Calculated properties

[rev-vdW-DF2//r2SCAN+rVV10] clean W(110) surface, reaction C7H18NO2Si* → C3H8N* + C4H10O2Si* at a full inhibitor layer of (3-aminopropyl)triethoxysilane (bound by APTES → SiC7H18NO2* + C2H5O*; 1.3 per nm²), slab cell with a surface area of 1.48 nm² (remark: r2SCAN+rVV10 missed its lab check on layers' densities and losses): activation energy barrier = 0.75 eV
[transition-state theory on rev-vdW-DF2//r2SCAN+rVV10] amorphous HfO2 with 6.7 OH per nm², reaction [C4H9S]* + LaCp3 → C5H5* + [C4H9S]La(C5H5)2 (LaCp3 = tris(cyclopentadienyl)lanthanum) at a full inhibitor layer of butanethiol (bound by BuSH + OH* → C4H9S* + H2O; 3.3 per nm²), less one molecule per cell,, 1.19 nm² cell, gas at 10 Pa (remark: not checked against measurements; no saddle was found; one patch of a glass that a learned potential made; the products lie above the transition state; with estimated vibrations): log10(net TOF / s⁻¹) at 150 °C, without competing reactions = -17.7, log10(net TOF / s⁻¹) at 250 °C, without competing reactions = -12.8, log10(net TOF / s⁻¹) at 350 °C, without competing reactions = -9.8
[transition-state theory on optB88-vdW//r2SCAN+rVV10] bare cubic TaN(100), distorted, reaction MoCl5 → MoCl4* + Cl* at a full inhibitor layer of pyridine (bound by pyridine → C5H4N* + ½ H2; 5.2 per nm²), cell footprint 1.54 nm², gas pressure set to 10 Pa (remark: not checked against measurements; a product has no bond to the surface, and might desorb; each molecule is taken to wait as the bound ion; from a constrained structure, not a true saddle; its electronic state is in doubt; the ideal slab's distortion is peculiar to this cell; the reference layer relaxed to a lower form; with estimated vibrations): log10 of the rate constant of the reverse reaction in s⁻¹ at 400 °C = 12.3
[r2SCAN+rVV10] bare TiN(100), reaction Si2Cl6 → Si(SiCl3)Cl2* + Cl* at a full inhibitor layer of aniline (bound by aniline → C6H6N* + ½ H2; 4.5 per nm²), 1.78 nm² cell (remark: not checked against measurements): energy change of reaction from isolated reactants to adsorbed products = 0.92 eV
[transition-state theory on optB88-vdW//r2SCAN+rVV10] clean Cu(111) surface, reaction C4H7O2* → C4H7O* + O* at a full inhibitor layer of butanoic acid (bound by nPrCOOH → C4H7O2* + ½ H2; 6.1 per nm²), slab cell with a surface area of 1.48 nm² (remark: r2SCAN+rVV10 missed its lab check on layers' densities and losses; faster ways of decomposing weren't searched; the product can fall back, so it assumes a further step that takes 1 s; the products may lie far above their lowest places; with estimated vibrations): log10(net TOF / s⁻¹) at 150 °C, without competing reactions = -21.3, log10(net TOF / s⁻¹) at 250 °C, without competing reactions = -17.3, log10(net TOF / s⁻¹) at 350 °C, without competing reactions = -14.6, log10(net TOF / s⁻¹) at 450 °C, without competing reactions = -12.6
[transition-state theory on r2SCAN+rVV10] clean Ru(0001) surface, (tert-butylimido)tris(dimethylamido)tantalum adsorbed on a full inhibitor layer of butanethiol (bound by BuSH → C4H9S* + ½ H2; 5.7 per nm²), cell footprint 1.57 nm², gas pressure set to 10 Pa (remark: not checked against measurements; with estimated vibrations): log10(equilibrium coverage) of the molecularly adsorbed species at 250 °C, as a fraction of sites and with reactions neglected = -9.5
[transition-state theory on optB88-vdW//r2SCAN+rVV10] Cu2O(100) with 5.6 bridging OH per nm² (a model of copper's native oxide), carrying the product of Ru(cymene)(chd) → C16H21Ru* + H* (by C-H scission, and then H2O leaves to the gas, taking the surface's OH with it), reaction Ru(cymene)(C6H7)* + H2 → Ru(C6H7)(H2)* + cymene (with the co-reactant's H-H bond parted), cell footprint 1.43 nm², gas pressure set to 10 Pa (remark: not checked against measurements; a lower path may exist; crowded by its periodic images; from a constrained structure, not a true saddle; the precursor's own reaction is doubtful; with estimated vibrations): log10(net TOF / s⁻¹) at 150 °C, without competing reactions = -13.7, log10(net TOF / s⁻¹) at 250 °C, without competing reactions = -10.3, log10(net TOF / s⁻¹) at 350 °C, without competing reactions = -8.0, log10(net TOF / s⁻¹) at 450 °C, without competing reactions = -6.3
[HSE06-D3(BJ)//r2SCAN+rVV10] a-SiO₂ with an OH site density of 4.1 sites/nm², reaction Si(OH)(OtBu)3 → C12H27O4Si* + H* (by O-H scission, and then H2O leaves to the gas; Si(OH)(OtBu)3 = tris(tert-butoxy)(hydroxy)silane) at a full inhibitor layer of (dimethylamino)trimethylsilane (bound by SiMe3(NMe2) + H* → SiC3H9* + C2H7N; 2.8 per nm²), slab cell with a surface area of 1.45 nm² (remark: not checked against measurements; one patch of a glass that a learned potential made; the slab has a lower form): energy change of reaction from isolated reactants to adsorbed products = 2.11 eV, overall energy change of reaction from isolated reactants to isolated products = 2.16 eV
[transition-state theory on r2SCAN+rVV10] a-Al₂O₃ with an OH site density of 7.2 sites/nm², (cyclopentadienyl)indium adsorbed on a full inhibitor layer of aniline (bound by aniline + OH* → C6H6N* + H2O; 4.5 per nm²), less one molecule per cell,, cell footprint 1.11 nm², gas pressure set to 10 Pa (remark: not checked against measurements; one patch of a glass that a learned potential made; the slab has a lower form; with estimated vibrations): log10(equilibrium coverage) of the molecularly adsorbed species at 250 °C, as a fraction of sites and with reactions neglected = -8.6
[transition-state theory on rev-vdW-DF2//r2SCAN+rVV10] Mo(110) with a (2×1) array of threefold-coordinated O adatoms at a coverage of 0.5 ML, reaction HfCp(NMe2)3 → C11H22HfN3* + H* (by C-H scission, on the surface's metal atoms; HfCp(NMe2)3 = (cyclopentadienyl)tris(dimethylamido)hafnium), cell footprint 1.12 nm², gas pressure set to 10 Pa (remark: this method missed its lab check on sticking probabilities; a lower path may exist; assumes that the H is carried off; crowded by its periodic images; other bonds change too; with estimated vibrations): log10(net TOF / s⁻¹) at 150 °C, without competing reactions = 4.1, log10(net TOF / s⁻¹) at 250 °C, without competing reactions = 3.4, log10(net TOF / s⁻¹) at 350 °C, without competing reactions = 2.2, log10(net TOF / s⁻¹) at 450 °C, without competing reactions = 1.4